Calculated properties

According to r2SCAN on HSE06 geometries, Pd_{Ti} in tetragonal SrTiO₃ (space group No. 140) (charge -1, spin 1/2, about C1 symmetry, nucleus: Sr with 12 O at 2.56 to 2.90 Å, 3.39 Å from the atom with the most spin) (remark: some of the distortion may be the host's own; the sign means little, as η is near 1) has a ⁸⁷Sr quadrupolar coupling constant CQ of -12.8 MHz.
According to DD-PBE0 on HSE06 geometries, Sr on Hf's site next to Zr on Hf's site in monoclinic HfO2 (space group P21/c) (charge -1, spin 1/2, about C1 symmetry, nucleus: Sr with 7 O at 2.28 to 2.48 Å, part of the defect, 2.37 Å from the atom with the most spin) has a ⁸⁷Sr quadrupolar coupling constant CQ of 77.6 MHz and a site spin magnetisation (Voronoi-cell integration) of 0.018 electrons.